Calculated properties

When Lu2Ir3Si5 [#72] is calculated with r²SCAN, the shear modulus is 65 GPa and the Young's modulus is 174 GPa.

When NaCl-type gadolinium bismuthide is calculated with r²SCAN, the shear modulus is 34 GPa and the Young's modulus is 86 GPa.